Calculated properties

Compound; Case; Theory; Remark; Energy relative to AbC AccA stacking [meV per unit cell]; Interlayer spacing between the facing atomic planes [Å]; Electrostatic potential step (vacuum above minus below) [mV]; Interlayer shear mode of rigid layers [cm-1]; Interlayer breathing mode of rigid layers [cm-1]
bilayer of GaSe-type GaInSe2 (Se-Ga-In-Se from the bottom) on ZrSe2 in AbC BaaB stacking; stacking sequence read from the bottom up, capital letters denote anions, lattice-matched by strain; LDA; not checked against measurements; 23.08; 3.036; -328.6; 10.8; 27.5